Relaxed structures from a DFT study of Cu on In's site at the P core of the perfect 60° dislocation in InP (F-43m)

They can include metastable forms and reference structures, such as a clean host or a free molecule. Learned potentials proposed many of the starting structures, and made any amorphous part.

The defect in the dipole's cell (CuIn287P288, charge +2), relaxed in r2SCAN:
576
Lattice="19.6787 -20.5315 -0.9592 23.5939 20.5315 0.4259 0 0 16.707" pbc="T T T"
P 25.748 -0.47 -0.297
P 23.927 -3.846 -0.021
In 19.076 -2.973 -0.03
In 26.341 -2.987 -0.02
In 24.002 -16.688 0.14
P 21.709 -7.257 0.139
In 24.117 -6.408 0.118
P 16.731 -3.886 0.053
P 31.571 -3.565 0.112
P 21.539 -17.544 0.175
In 16.819 -16.702 0.24
P 24.145 -14.113 0.212
In 19.35 -13.25 0.241
In 26.585 -13.273 0.233
P 19.381 -10.689 0.247
P 26.643 -10.681 0.212
In 21.78 -9.821 0.203
P 29.085 -7.183 0.169
In 16.915 -6.441 0.197
In 31.514 -6.218 0.216
P 16.961 -14.148 0.304
In 14.638 -9.928 0.331
In 29.07 -9.793 0.254
P 14.577 -7.399 0.3
In 12.138 -3.471 0.334
In 34.205 -2.893 0.407
P 12.236 -10.718 0.479
P 11.647 -0.964 0.499
P 42.182 -0.475 0.548
In 9.79 -6.646 0.574
In 37.482 0.425 0.594
P 7.387 -7.356 0.711
P 9.762 -4.144 0.681
P 35.008 -0.419 0.679
P 38.011 2.945 0.741
In 5.336 -2.937 0.811
In 33.448 4.052 0.92
In 35.852 7.291 0.851
P 5.991 -0.427 1.002
In 1.376 0.451 1.039
P 33.437 6.56 0.973
In 8.417 0.473 1.05
P 31.091 3.168 1.056
In 31.003 10.658 1.065
P 9.192 2.93 1.22
In 28.655 7.335 1.157
P 28.608 9.859 1.18
In 26.339 14.15 1.248
P 11.768 6.276 1.321
P 26.305 6.413 1.302
P 14.207 9.836 1.29
P 21.487 9.814 1.343
In 16.647 10.679 1.342
In 23.886 10.69 1.291
P 23.95 13.245 1.318
P 16.728 13.26 1.333
P 26.531 16.7 1.325
In 11.757 3.649 1.374
In 26.442 3.87 1.365
P 19.119 6.4 1.415
In 14.187 7.228 1.367
In 21.527 7.257 1.383
In 19.177 14.094 1.357
P 19.413 16.654 1.416
In 21.875 17.543 1.4
P 16.867 2.967 1.528
P 24.099 2.954 1.496
In 19.279 3.844 1.522
P 29.312 -0.421 1.744
P 15.018 -0.521 1.806
P 22.143 -0.462 1.802
In 17.364 0.442 1.775
In 24.515 0.425 1.76
In 22.666 -2.99 2.048
In 31.423 0.85 2.031
P 20.278 -3.85 2.085
P 27.673 -3.801 2.104
In 15.582 -3.028 2.144
In 30.117 -2.894 2.141
P 25.37 -7.246 2.218
In 20.491 -6.407 2.223
In 27.792 -6.377 2.24
P 17.952 -17.583 2.319
In 20.369 -16.669 2.266
P 20.528 -14.108 2.325
In 22.944 -13.243 2.296
P 22.991 -10.674 2.292
In 18.193 -9.835 2.34
In 25.411 -9.822 2.289
P 18.108 -7.278 2.293
P 32.729 -7.157 2.327
In 15.816 -13.27 2.402
P 15.818 -10.73 2.427
P 30.275 -10.713 2.358
In 13.413 -6.712 2.438
P 13.384 -4.203 2.359
In 35.204 -6.386 2.459
P 35.396 -3.81 2.501
In 37.918 -2.996 2.548
In 11.034 -9.943 2.589
P 11.005 -7.426 2.637
In 41.041 0.418 2.636
P 38.584 -0.492 2.672
In 6.252 -6.477 2.812
In 8.666 -3.216 2.775
P 11.48 -0.927 2.819
In 34.057 0.673 2.807
In 36.956 3.905 2.84
P 6.292 -3.936 2.904
P 37.017 6.432 2.919
P 34.561 3.155 2.986
P 9.345 -0.732 3.118
P 2.491 -0.435 3.146
In 4.956 0.47 3.147
In 32.253 7.351 3.079
P 32.207 9.866 3.138
P 5.481 2.999 3.229
In 29.913 4.031 3.158
P 29.863 6.54 3.232
In 7.968 3.822 3.287
P 8.099 6.396 3.313
In 27.434 10.706 3.281
P 27.455 13.244 3.331
In 10.555 7.207 3.387
In 25.109 7.271 3.395
P 17.861 9.815 3.437
P 25.058 9.818 3.376
In 20.284 10.668 3.432
In 13.003 10.755 3.362
P 20.364 13.231 3.443
In 22.781 14.11 3.415
In 25.438 17.586 3.437
P 13.117 2.906 3.528
P 27.639 3.002 3.459
P 15.449 6.385 3.474
P 22.729 6.389 3.476
In 17.88 7.244 3.494
P 23.018 16.665 3.484
P 20.509 2.964 3.631
In 15.574 3.815 3.582
In 22.894 3.838 3.573
In 13.621 0.406 3.728
In 28.069 0.493 3.794
P 18.531 -0.453 3.917
P 25.748 -0.475 3.879
In 20.919 0.43 3.873
P 23.926 -3.853 4.16
In 12.031 -3.251 4.229
In 19.076 -2.976 4.167
In 26.34 -2.991 4.159
P 21.707 -7.263 4.319
P 29.087 -7.184 4.345
In 24.116 -6.417 4.298
P 16.726 -3.876 4.268
P 31.574 -3.565 4.288
P 21.52 -17.536 4.358
In 16.821 -16.699 4.417
In 23.965 -16.648 4.354
P 24.136 -14.086 4.396
In 19.351 -13.252 4.422
In 26.572 -13.239 4.429
P 19.379 -10.69 4.427
P 26.639 -10.66 4.393
In 21.781 -9.828 4.382
In 29.073 -9.793 4.431
In 16.917 -6.432 4.386
In 31.516 -6.219 4.391
P 16.959 -14.143 4.486
In 14.645 -9.933 4.544
P 14.589 -7.405 4.547
P 12.251 -10.752 4.646
In 34.209 -2.892 4.582
In 9.821 -6.619 4.738
P 42.158 -0.474 4.723
P 9.767 -4.092 4.833
In 37.489 0.43 4.767
P 7.41 -7.332 4.88
P 35.014 -0.418 4.854
P 38.011 2.953 4.92
In 5.352 -2.939 5.034
In 35.859 7.263 5.025
In 33.446 4.045 5.097
P 33.438 6.551 5.149
P 6.137 -0.453 5.237
In 1.332 0.462 5.227
P 31.089 3.161 5.231
In 31.015 10.673 5.243
In 8.651 0.421 5.31
In 28.659 7.341 5.335
P 9.223 2.921 5.397
P 28.618 9.868 5.356
In 26.336 14.143 5.435
In 26.445 3.872 5.542
P 11.77 6.289 5.506
P 26.309 6.415 5.478
In 14.194 7.23 5.549
P 14.207 9.836 5.467
P 21.479 9.805 5.52
In 16.647 10.679 5.52
In 23.877 10.685 5.47
P 23.945 13.242 5.498
P 16.726 13.259 5.51
In 19.175 14.092 5.535
P 26.543 16.698 5.52
In 11.774 3.676 5.582
P 19.105 6.381 5.592
In 21.514 7.245 5.561
P 19.408 16.653 5.593
In 21.868 17.54 5.581
P 16.834 2.957 5.704
P 24.102 2.953 5.671
In 19.26 3.82 5.7
P 14.738 -0.518 5.945
P 29.31 -0.425 5.921
In 17.18 0.411 5.928
In 24.525 0.425 5.938
P 22.156 -0.467 5.98
In 22.666 -2.995 6.229
In 31.424 0.841 6.203
P 20.277 -3.853 6.274
P 27.673 -3.805 6.28
In 15.473 -3.015 6.307
In 30.118 -2.897 6.317
P 25.371 -7.252 6.4
In 20.49 -6.41 6.405
In 27.792 -6.382 6.418
P 13.171 -3.977 6.43
P 17.951 -17.582 6.498
In 20.367 -16.667 6.46
P 20.53 -14.107 6.507
In 22.946 -13.243 6.496
P 22.993 -10.675 6.476
P 30.274 -10.709 6.537
In 18.192 -9.832 6.521
In 25.414 -9.829 6.484
P 18.106 -7.277 6.48
P 32.729 -7.156 6.503
In 15.813 -13.27 6.59
P 15.819 -10.73 6.632
In 13.348 -6.525 6.584
In 35.204 -6.386 6.636
In 11.051 -9.973 6.743
P 35.395 -3.809 6.678
In 37.916 -2.995 6.726
P 11.016 -7.462 6.779
P 38.58 -0.49 6.849
In 41.035 0.42 6.821
In 6.269 -6.479 6.993
In 8.736 -3.242 6.995
In 34.059 0.673 6.982
In 36.954 3.909 7.023
P 6.345 -3.936 7.101
P 37.013 6.438 7.111
P 34.56 3.156 7.165
P 2.471 -0.433 7.304
In 4.927 0.476 7.3
In 29.914 4.027 7.333
In 32.253 7.349 7.252
P 32.212 9.864 7.312
P 5.478 3.001 7.4
P 29.863 6.536 7.408
P 9.441 -0.798 7.476
In 7.962 3.831 7.474
P 8.1 6.4 7.483
In 27.435 10.708 7.455
In 13.003 10.756 7.541
P 27.467 13.247 7.509
P 27.64 3 7.636
P 22.728 6.386 7.649
In 10.555 7.213 7.577
In 25.108 7.27 7.569
P 17.858 9.808 7.614
P 25.059 9.818 7.55
In 20.281 10.664 7.611
P 20.362 13.228 7.62
In 22.779 14.107 7.596
In 25.432 17.584 7.623
P 13.101 2.864 7.722
In 22.892 3.834 7.746
P 15.441 6.373 7.658
In 17.874 7.236 7.672
P 23.014 16.663 7.662
P 20.506 2.961 7.803
In 15.555 3.798 7.771
P 18.487 -0.453 8.036
In 20.886 0.422 8.018
In 28.072 0.493 7.973
P 25.751 -0.475 8.058
In 13.592 0.364 8.082
P 23.928 -3.85 8.338
In 19.025 -2.975 8.327
In 26.343 -2.991 8.336
P 16.664 -3.866 8.417
P 21.536 -17.541 8.539
P 21.71 -7.261 8.497
P 29.087 -7.187 8.523
In 24.118 -6.412 8.475
P 31.573 -3.567 8.465
In 16.819 -16.703 8.597
In 23.998 -16.683 8.569
P 24.147 -14.111 8.582
In 19.35 -13.25 8.601
In 26.592 -13.289 8.641
P 19.382 -10.69 8.605
P 26.647 -10.694 8.579
In 21.781 -9.824 8.561
In 29.071 -9.798 8.613
In 16.888 -6.422 8.556
In 31.515 -6.221 8.569
In 12.073 -3.392 8.626
P 16.961 -14.15 8.664
In 14.61 -9.858 8.704
P 14.525 -7.313 8.691
P 11.295 -0.922 8.672
P 12.231 -10.713 8.849
In 34.206 -2.893 8.759
In 9.808 -6.81 8.901
P 42.165 -0.476 8.898
In 37.482 0.429 8.945
P 9.798 -4.33 8.955
P 35.009 -0.419 9.031
P 7.377 -7.39 9.062
P 38.009 2.949 9.097
In 5.353 -2.957 9.224
In 35.856 7.295 9.213
In 33.449 4.055 9.275
P 33.439 6.563 9.329
P 5.944 -0.431 9.443
In 1.348 0.459 9.414
P 31.092 3.17 9.411
In 30.991 10.627 9.42
In 8.335 0.506 9.465
In 28.649 7.32 9.511
P 28.597 9.843 9.53
P 9.181 2.929 9.575
P 14.206 9.835 9.644
In 23.885 10.688 9.648
In 26.342 14.146 9.614
In 26.438 3.863 9.719
P 11.762 6.281 9.686
P 26.298 6.405 9.654
In 14.187 7.228 9.731
In 21.525 7.253 9.736
P 21.487 9.811 9.697
In 16.646 10.678 9.697
P 23.951 13.244 9.675
P 16.726 13.259 9.687
In 19.175 14.093 9.712
P 26.542 16.697 9.701
P 24.094 2.949 9.848
In 11.767 3.66 9.773
P 19.118 6.395 9.767
P 19.407 16.653 9.769
In 21.867 17.54 9.76
P 16.86 2.97 9.879
In 19.274 3.837 9.874
P 22.129 -0.465 10.14
P 29.316 -0.421 10.098
In 17.278 0.432 10.114
In 24.505 0.42 10.106
P 14.899 -0.507 10.158
P 20.258 -3.85 10.427
In 22.649 -2.992 10.394
In 31.426 0.851 10.385
P 27.676 -3.802 10.457
In 15.484 -3.02 10.509
In 30.12 -2.894 10.495
In 20.369 -16.672 10.634
P 22.995 -10.674 10.648
P 18.096 -7.272 10.641
P 25.374 -7.249 10.573
In 20.481 -6.406 10.573
In 27.794 -6.379 10.594
P 17.952 -17.588 10.672
P 20.531 -14.111 10.68
In 22.946 -13.242 10.665
P 30.274 -10.715 10.714
In 18.187 -9.828 10.691
In 25.415 -9.824 10.65
P 32.728 -7.156 10.68
P 10.18 -0.897 10.652
In 15.81 -13.257 10.752
P 15.809 -10.714 10.771
In 13.345 -6.53 10.814
In 35.203 -6.386 10.812
P 13.199 -3.995 10.792
P 35.392 -3.809 10.854
In 37.912 -2.995 10.901
In 11.039 -9.929 10.968
P 10.992 -7.412 11.031
In 8.871 -3.23 11.018
P 38.578 -0.492 11.024
In 41.034 0.416 10.992
In 6.295 -6.419 11.162
In 34.06 0.675 11.161
In 36.955 3.911 11.198
P 6.439 -3.88 11.269
P 34.561 3.158 11.341
P 37.014 6.44 11.284
In 32.255 7.357 11.435
P 2.45 -0.437 11.503
In 29.914 4.034 11.513
P 32.211 9.872 11.497
In 4.934 0.416 11.642
P 5.509 2.957 11.608
P 29.864 6.543 11.587
In 27.449 10.724 11.633
P 8.119 6.32 11.692
In 25.115 7.278 11.747
P 25.071 9.828 11.728
In 13.001 10.756 11.718
P 27.497 13.264 11.681
P 27.64 3.004 11.813
In 8.041 3.704 11.766
P 15.465 6.404 11.831
P 22.734 6.394 11.828
In 10.551 7.203 11.764
In 17.891 7.255 11.847
P 17.867 9.824 11.79
In 20.29 10.672 11.786
P 20.367 13.234 11.797
In 22.784 14.11 11.773
P 23.013 16.664 11.84
In 25.431 17.587 11.811
P 13.156 2.929 11.891
In 15.583 3.834 11.937
In 22.896 3.842 11.925
P 20.511 2.968 11.982
In 28.068 0.495 12.145
P 25.746 -0.473 12.226
P 18.519 -0.449 12.238
In 13.608 0.408 12.169
In 20.908 0.431 12.207
P 23.923 -3.849 12.502
In 19.051 -2.973 12.504
In 26.338 -2.99 12.507
P 11.288 -0.623 12.516
In 24.115 -6.412 12.646
P 16.7 -3.873 12.601
P 31.574 -3.564 12.643
P 21.532 -17.543 12.714
In 23.992 -16.663 12.717
P 26.645 -10.675 12.746
In 21.78 -9.824 12.731
P 21.707 -7.26 12.664
P 29.088 -7.183 12.7
In 16.906 -6.426 12.735
In 31.516 -6.218 12.746
In 16.82 -16.703 12.766
P 16.96 -14.148 12.825
P 24.144 -14.095 12.752
In 19.351 -13.252 12.772
In 26.589 -13.262 12.784
P 19.38 -10.691 12.772
In 29.073 -9.793 12.786
In 14.631 -9.903 12.876
P 14.565 -7.371 12.861
In 12.015 -3.084 12.876
In 34.208 -2.891 12.937
P 12.244 -10.731 13.029
In 9.787 -6.543 13.112
P 42.142 -0.475 13.081
In 37.489 0.428 13.123
P 7.4 -7.318 13.242
P 9.736 -4.019 13.231
P 35.014 -0.418 13.208
P 38.01 2.95 13.272
In 5.345 -2.878 13.375
In 35.856 7.281 13.39
P 6.275 -0.543 13.536
In 33.447 4.05 13.452
P 33.439 6.557 13.506
In 1.316 0.455 13.593
P 31.09 3.166 13.587
In 31.014 10.691 13.597
In 28.661 7.35 13.688
P 28.621 9.877 13.71
P 9.361 2.725 13.789
P 26.312 6.422 13.831
P 14.217 9.855 13.822
In 23.885 10.686 13.824
P 23.955 13.239 13.85
In 26.348 14.135 13.784
In 11.757 3.704 13.921
In 26.446 3.878 13.895
P 11.804 6.318 13.864
P 19.117 6.394 13.945
In 14.21 7.254 13.904
In 21.524 7.253 13.914
P 21.487 9.811 13.873
In 16.655 10.691 13.873
P 16.729 13.268 13.864
In 19.176 14.096 13.888
P 19.402 16.656 13.946
P 26.568 16.672 13.862
In 21.859 17.54 13.934
Cu 10.077 0.588 14.019
P 24.104 2.959 14.025
P 16.855 2.97 14.057
In 19.271 3.835 14.055
P 14.868 -0.51 14.314
P 22.158 -0.461 14.318
P 29.308 -0.422 14.273
In 17.256 0.429 14.293
In 24.526 0.43 14.284
P 20.281 -3.85 14.603
P 27.671 -3.801 14.632
In 22.668 -2.989 14.57
In 31.422 0.846 14.557
P 25.369 -7.246 14.748
In 20.493 -6.406 14.748
In 15.515 -3.006 14.681
In 30.116 -2.894 14.67
P 17.949 -17.582 14.849
In 20.367 -16.67 14.804
In 22.944 -13.24 14.837
P 22.991 -10.671 14.824
In 25.412 -9.823 14.824
P 18.112 -7.282 14.816
In 27.791 -6.378 14.769
P 20.528 -14.108 14.856
In 15.817 -13.28 14.926
P 15.827 -10.743 14.945
P 30.276 -10.706 14.891
In 18.197 -9.837 14.865
P 32.729 -7.152 14.858
In 13.36 -6.573 14.943
P 13.244 -4.038 14.868
In 35.204 -6.383 14.991
P 35.394 -3.807 15.033
In 11.033 -9.911 15.116
In 37.915 -2.995 15.082
P 10.985 -7.39 15.162
P 38.58 -0.491 15.207
In 41.035 0.42 15.183
In 34.057 0.672 15.335
In 6.298 -6.401 15.352
P 6.425 -3.864 15.438
In 8.795 -2.963 15.377
In 36.954 3.905 15.375
In 4.998 0.405 15.502
P 34.56 3.154 15.518
P 37.016 6.432 15.462
P 2.49 -0.444 15.646
In 32.255 7.362 15.607
P 5.526 2.955 15.73
In 8.048 3.758 15.744
In 29.915 4.035 15.688
P 32.21 9.877 15.667
P 8.116 6.358 15.825
P 29.865 6.545 15.762
In 27.452 10.733 15.812
In 10.554 7.214 15.918
In 25.118 7.283 15.924
P 25.075 9.833 15.905
In 13.003 10.761 15.894
P 27.5 13.274 15.864
In 22.782 14.109 15.943
In 25.435 17.588 15.943
P 9.857 -0.614 15.957
P 27.641 3.006 15.989
P 15.456 6.384 16.009
P 22.738 6.398 16.004
In 17.883 7.246 16.025
P 17.864 9.817 15.966
In 20.286 10.669 15.963
P 20.365 13.232 15.971
P 23.016 16.663 16.007
P 13.136 2.862 16.059
In 15.564 3.808 16.12
In 22.9 3.846 16.101
P 20.517 2.97 16.159
In 28.07 0.497 16.325
P 18.547 -0.45 16.398
In 13.728 0.374 16.421
In 20.928 0.433 16.377
